Calculated properties

cubic CoAg2 (Fm-3m) / PBEsol / theoretical density 8.855 g/cm3 / average nearest-neighbour interatomic distance 2.557 angstrom / lattice parameter a 5.906 angstrom / Ag-site bond length averaged over the 4 nearest neighbours 2.557 angstrom
In2GaAlSb4 (I-4) / PBEsol / theoretical density 5.366 g/cm3 / average nearest-neighbour interatomic distance 2.694 angstrom / lattice parameter a 6.322 angstrom / unit cell dimension c 12.60 angstrom / Sb-site bond length averaged over the 4 nearest neighbours 2.736 angstrom
orthorhombic Ti2TaCu6Pt3 (Pmm2) / LDA / theoretical density 12.97 g/cm3 / average nearest-neighbour interatomic distance 2.581 angstrom / lattice parameter a 3.821 angstrom / b 3.911 angstrom / unit cell dimension c 10.65 angstrom / Cu-site bond length averaged over the 12 nearest neighbours 2.648 angstrom
CsCl-type NiGa, -3% (110) biaxial strain / PBEsol / theoretical density 9.292 g/cm3 / average nearest-neighbour interatomic distance 2.414 angstrom / minimum distance from Ni to its nearest neighbors 2.414 angstrom / maximum first-shell bond length around nickel 2.511 angstrom / ε⊥ (normal to the (110) plane) 2.838 %
tetragonal HfCrNbN3 (I4mm) / PBE / theoretical density 9.441 g/cm3 / average nearest-neighbour interatomic distance 2.086 angstrom / lattice parameter a 3.121 angstrom / unit cell dimension c 13.20 angstrom / Cr-site bond length averaged over the 6 nearest neighbours 2.201 angstrom
trigonal Ti2SSe2Te (P-3m1) / PBE+D3(BJ) / theoretical density 5.339 g/cm3 / average nearest-neighbour interatomic distance 2.545 angstrom / lattice parameter a 3.456 angstrom / unit cell dimension c 24.85 angstrom / Ti-site bond length averaged over the 6 nearest neighbours 2.583 angstrom
monoclinic ordered In1.5Al0.5O3 (Cm) / PBEsol / theoretical density 6.393 g/cm3 / average nearest-neighbour interatomic distance 1.992 angstrom / lattice parameter a 11.77 angstrom / b 3.196 angstrom / unit cell dimension c 6.663 angstrom / conventional unit cell angle β 104.4 °
rhombohedral Al6InN7 (R-3m) / PBEsol / theoretical density 5.003 g/cm3 / average nearest-neighbour interatomic distance 2.054 angstrom / lattice parameter a 2.921 angstrom / unit cell dimension c 50.49 angstrom / Al-site bond length averaged over the 6 nearest neighbours 2.044 angstrom